When Y5SbTe4 (I4/m) is calculated with PBEsol, the shear modulus is 28 GPa and the Young's modulus of elasticity is 74 GPa. When MnCo₃B₄ (Pm, monoclinic) is calculated with r2SCAN, the shear modulus is 143 GPa and the Young's modulus of elasticity is 363 GPa. We ran r2SCAN+rVV10 on AgCd₂AlS₄ (Pmn2₁, orthorhombic) and found that its shear modulus is 18 GPa and its Young's modulus of elasticity is 48 GPa. We ran r2SCAN on Sc₂Ni₂Al (P4/mbm, tetragonal) and found that its shear modulus is 37 GPa and its Young's modulus of elasticity is 100 GPa. We ran r2SCAN on Pt₂GeBi₃ (Pm, monoclinic) and found that its shear modulus is 34 GPa and its Young's modulus of elasticity is 91 GPa. We ran r2SCAN+rVV10 on AgSn₂Te₃ (P3̄m1, trigonal) and found that its shear modulus is 20 GPa and its Young's modulus of elasticity is 54 GPa. We ran r2SCAN on Th₂CoC (Cmcm, orthorhombic) and found that its shear modulus is 49 GPa and its Young's modulus of elasticity is 129 GPa. When UN2 (Fm-3m) is calculated with r2SCAN+rVV10, the shear modulus is 107 GPa and the Young's modulus of elasticity is 284 GPa. We ran r2SCAN on CrFe3B2 (Fmm2) and found that its shear modulus is 154 GPa and its Young's modulus of elasticity is 379 GPa. When CrGe8As7Te20 (Cm) is calculated with r2SCAN+rVV10, the shear modulus is 22 GPa and the Young's modulus of elasticity is 55 GPa. We ran r2SCAN on Ta2NbRh3 (Pmma) and found that its shear modulus is 67 GPa and its Young's modulus of elasticity is 184 GPa. When LiAg14In (Amm2) is calculated with r2SCAN, the shear modulus is 29 GPa and the Young's modulus of elasticity is 78 GPa. When MnCo₅Ga₄ (R3̄m, rhombohedral) is calculated with r2SCAN, the shear modulus is 75 GPa and the Young's modulus of elasticity is 198 GPa. When tetragonal YC2 (I4/mmm) is calculated with PBEsol, the shear modulus is 43 GPa and the Young's modulus of elasticity is 116 GPa. We ran r2SCAN+rVV10 on PdAu₃ (I4/mmm, tetragonal) and found that its shear modulus is 32 GPa and its Young's modulus of elasticity is 91 GPa. We ran r2SCAN on ZrBeSi (P6₃/mmc, hexagonal) and found that its shear modulus is 123 GPa and its Young's modulus of elasticity is 288 GPa. We ran r2SCAN on ThHf2N4 (Cmcm) and found that its shear modulus is 129 GPa and its Young's modulus of elasticity is 325 GPa. When Ti₅VRh₆ (Immm, orthorhombic) is calculated with LDA, the shear modulus is 82 GPa and the Young's modulus of elasticity is 219 GPa. We ran r2SCAN+rVV10 on TbB (Cmcm, orthorhombic) and found that its shear modulus is 47 GPa and its Young's modulus of elasticity is 116 GPa. When Li₃Zn₂SbO₆ (C2/m, monoclinic) is calculated with r2SCAN+rVV10, the shear modulus is 65 GPa and the Young's modulus of elasticity is 165 GPa. We ran r2SCAN on Ti7Nb8C16Bi (P-1) and found that its shear modulus is 186 GPa and its Young's modulus of elasticity is 452 GPa. When AgCd₂GaSe₄ (Cm, monoclinic) is calculated with r2SCAN+rVV10, the shear modulus is 14 GPa and the Young's modulus of elasticity is 39 GPa. When MoSb₇As₂₄Te₄₈ (Cm, monoclinic) is calculated with r2SCAN+rVV10, the shear modulus is 14 GPa and the Young's modulus of elasticity is 35 GPa. When Sr₂Cr₃As₂O₂ (I4/mmm, tetragonal) is calculated with r2SCAN+rVV10, the shear modulus is 59 GPa and the Young's modulus of elasticity is 142 GPa.